Simulation summary

hexagonal Ru6ZnGaSn4 (space group P6/mmm) by rMS-RPBEl → mean density of states in a window of roughly ±0.4 eV centred on E_F 0.905 states/eV per atom, spin polarization ratio near the Fermi energy -18.60 %, maximum site-projected spin moment 0.892 μB
tetragonal TaNb2Mo2Rh (space group I4mm), under 8 GPa by HSE06 hybrid DFT → mean density of states in a window of roughly ±0.4 eV centred on E_F 0.458 states/eV per atom
orthorhombic BaZnGe (space group Cmcm) by r²SCAN+rVV10 → mean density of states in a window of roughly ±0.4 eV centred on E_F 0.283 states/eV per atom
orthorhombic Ti2Pb (space group Cmcm) by r²SCAN+SOC → mean density of states in a window of roughly ±0.4 eV centred on E_F 0.919 states/eV per atom
rhombohedral Sn4Ge3Si3 (space group R3m) by MS2 → mean density of states in a window of roughly ±0.4 eV centred on E_F 0.141 states/eV per atom
L10 MnPd (space group P4/mmm), +3% uniaxial deformation along [001] by DFT-LDA → mean density of states in a window of roughly ±0.4 eV centred on E_F 0.554 states/eV per atom, maximum site-projected spin moment 3.584 μB; vs measured: unstrained MnPd (CuAuI type, P4/mmm): ordered moment 4.4 μB (for Mn, 298 K, neutron diffraction)
trigonal Ga5AlN2Sb4 (space group P3m1) by r2SCAN meta-GGA → mean density of states in a window of roughly ±0.4 eV centred on E_F 0.131 states/eV per atom
orthorhombic Hf3ZrV4Sn4 (space group Amm2) by AM05 → mean density of states in a window of roughly ±0.4 eV centred on E_F 0.720 states/eV per atom
rhombohedral Al7P6Sb (space group R3m) by SOGGA11 → mean density of states in a window of roughly ±0.4 eV centred on E_F 0.063 states/eV per atom
Mn3InC (space group Pm-3m) by LDA (VWN) → mean density of states in a window of roughly ±0.4 eV centred on E_F 1.146 states/eV per atom, spin polarization ratio near the Fermi energy -30.31 %, maximum site-projected spin moment 2.202 μB
orthorhombic AlSnSeS (space group Ima2) by revTPSS → mean density of states in a window of roughly ±0.4 eV centred on E_F 0.298 states/eV per atom
orthorhombic Hf2ZrTa3Ti6 (space group Cmmm) by DFT (PBEsol) → mean density of states in a window of roughly ±0.4 eV centred on E_F 1.481 states/eV per atom, polycrystalline shear modulus in the Voigt-Reuss-Hill approximation 31.05 GPa, modulus of elasticity (Hill average) 85.93 GPa, Hill-averaged Poisson ratio 0.384, aggregate compressional wave velocity V_P 4.111 km/s, aggregate shear-wave velocity V_S 1.787 km/s
cubic CuAu3In8 (space group Pm-3m) by DFT-LDA → mean density of states in a window of roughly ±0.4 eV centred on E_F 0.324 states/eV per atom
cubic Au4InPd7 (space group P-43m) by OFR2 → mean density of states in a window of roughly ±0.4 eV centred on E_F 1.184 states/eV per atom
tetragonal Ta3TiV2C6 (space group P4mm) by HSE06 hybrid DFT → mean density of states in a window of roughly ±0.4 eV centred on E_F 0.338 states/eV per atom
tetragonal CrAl3 (space group I4/mmm) by r2SCAN meta-GGA → mean density of states in a window of roughly ±0.4 eV centred on E_F 0.297 states/eV per atom, maximum site-projected spin moment 2.882 μB
trigonal Zr4S3Se2Te3 (space group P3m1), fixed Mo4S3Se2Te3 cell by SCAN → mean density of states in a window of roughly ±0.4 eV centred on E_F 0.563 states/eV per atom
monoclinic PdZn5 (space group P2/m) by r²SCAN+SOC → mean density of states in a window of roughly ±0.4 eV centred on E_F 0.233 states/eV per atom
orthorhombic LaAg2Zn2 (space group Fmmm) by DFT-LDA → mean density of states in a window of roughly ±0.4 eV centred on E_F 0.708 states/eV per atom
CsRbO2Cl (space group Cm) by r2SCAN meta-GGA (remark: doubtful: the average over energy may be far from the value at the Fermi level itself, and can even change the other way) → mean density of states in a window of roughly ±0.4 eV centred on E_F 1.064 states/eV per atom
orthorhombic Ca2MnAg3Ge4 (space group C222) by DFT (PBEsol) → mean density of states in a window of roughly ±0.4 eV centred on E_F 0.380 states/eV per atom, spin polarization ratio near the Fermi energy 10.56 %, maximum site-projected spin moment 2.884 μB, mixing energy relative to CaAg2Ge2 and CaMn2Ge2 in the I4/mmm structure 17.16 meV atom⁻¹
orthorhombic AgInS2 (silver indium sulfide) (space group Pmn21) by LAK → mean density of states in a window of roughly ±0.4 eV centred on E_F 0.051 states/eV per atom
monoclinic VCrNbC3 (space group C2) by DFT-LDA → mean density of states in a window of roughly ±0.4 eV centred on E_F 0.749 states/eV per atom, spin polarization ratio near the Fermi energy 6.22 %, maximum site-projected spin moment 0.318 μB
tetragonal Ir2ZnAl (space group I4/mmm) by r2SCAN meta-GGA → mean density of states in a window of roughly ±0.4 eV centred on E_F 0.273 states/eV per atom